DFT results

At the GGA-PBE level, rhombohedral NbTaLiNaO6 (space group R3) (uniaxial [1-100] strain of +1%) shows a volume of 11.7 Å³ per atom. At the GGA-PBE level, Y2Cl3 (space group C2/m) (+3.6% biaxial strain in the (001) plane) shows an electron effective mass of 2.45 electron masses.